Calculated properties

When orthorhombic Ti₂PtNiSi₂ in Pmn2₁ (-0.75% (010) biaxial strain) is calculated with SevenNet-l3i5 (machine-learned potential), the E(ε) − E(0) is 1.272 meV per atom and the direction-averaged in-plane stress σip (positive for tension) is -1.917 GPa.

When orthorhombic Hg₅SSe₃Te in Imm2 is calculated with PET-OMat-S (machine-learned potential), the bulk modulus K is 40 GPa.